Computed values

compound, space group, case, functional, remark, result
LaCuGe2, Cmcm, -, isotropic Eliashberg theory in r²SCAN, -, isotropic Eliashberg Tc 0.2 K
Hf4GaN2, P6_3/mmc, -, r2SCAN, -, magnetization M 0.00 Bohr magnetons per atom
Sr3Ge2O7, I4/mmm, -, r²SCAN+rVV10, -, magnetization M 0.00 Bohr magnetons per atom
Cu3SbTe4, I-42m, "temperature: 300, mass of: Te, mass: 55.5", "Boltzmann equation in r²SCAN, with Te's mass set to 55.5", "without scattering by electrons; metallic, and in good metals electrons carry most of the heat; the lattice part leaves out scattering by electrons, so may be too high", "κl,avg (300 K, BTE, r2SCAN, mass of one element modified) 7.43 W/(m K); phonon thermal conductivity κph in the highest-κ direction at 300 K, from the Boltzmann equation with r2SCAN and a modified mass for one element 7.94 W/(m K); r2SCAN BTE phonon thermal conductivity κph in the direction of poorest heat conduction at 300 K, with one element assigned a different mass 6.41 W/(m K); ratio of maximum to minimum directional lattice thermal conductivity at 300 K from the Boltzmann transport equation with r2SCAN and an altered atomic mass for one element 1.24; κ_lat (avg., isotopically pure, 300 K, r2SCAN-BTE, mass of one element modified) 7.51 W/(m K); κL along a at 300 K (BTE, r2SCAN, one element's mass modified) 7.94 W/(m K)"